Simulation summary

triclinic Ga2Cu2InMg7 [P1], middle impurity pair by HSE06 -> density of states within about 0.4 eV of the Fermi energy 0.306 states/eV per atom